At the HSEsol level, Co3S4 (space group Fd-3m) shows a lattice constant a of 9.437 Å. As measured, it has a = 9.38 Å (D7_2).

According to HSE06+D3, beta-SeCl4 has a lattice constant a of 16.389 Å, a unit-cell edge length b of 9.901 Å, a unit-cell edge length c of 14.745 Å and an angle β between lattice vectors a and c of 116.89 °.